formula, system, method, remark, net Ru atom uptake per ALD cycle at 100 °C [atoms/nm²]
thermal ALD Ru from Ru(Me-amd)2(CO)2 with successive O2 and H2 exposures on Ru(10-11), "doses: 10 Pa for 2 s then 100 Pa for 10 s then 100 Pa for 10 s, with 5 s purges, Me-amd: N,N'-dimethylacetamidinate", a mean-field microkinetic model on r2SCAN+rVV10//rev-vdW-DF2 (worse than guessing on published processes), "this model missed its lab check; the precursor already loosens a ligand as it lands; the model has no sink for the precursor's carbon, so any that stays limits growth; saturation is unsure, as dense layers rebuild the surface; no growth of Ru, with solid C favoured; that may be false, as this functional puts deposition too far uphill", 0.057